Formula; Space group; Case; Method; Remark; Phonon thermal conductivity at 300 K with mean free paths limited to 20 nm by boundary scattering [W m-1 K-1]; Phonon thermal conductivity at 300 K with mean free paths limited to 100 nm by boundary scattering [W m-1 K-1]; Phonon thermal conductivity at 300 K with mean free paths limited to 1000 nm by boundary scattering [W m-1 K-1]
ZnInGaO4; R3m; Al_i center, ordered structure, charge state +3, phonon-carrier scattering neglected, defect concentration 1×10²⁰ cm⁻³, directionally averaged; HSE06 (partly with r²SCAN force constants) + T-matrix and Boltzmann transport; "the same calculation in r2SCAN missed its lab check on dopants that give free carriers; the defect's scattering is probably a little low; the real, disordered material conducts heat much less well"; 4.22; 6.35; 9.87
wurtzite ZnO; P63mc; Cu on Zn's site, charge +1, 2 unpaired electrons, no free-carrier scattering, 1e20 defects/cm³, averaged over directions; HSE06 (partly with r²SCAN force constants) + T-matrix and Boltzmann transport; "the same calculation in r2SCAN missed its lab check on dopants that give free carriers; the defect's scattering is probably a little low; leaves out scattering by the defect's spin or reorientation; the change in the bonds probably reaches beyond the atoms calculated; from a small supercell, whose images affect the defect strongly"; 9.56; 17.3; 26.4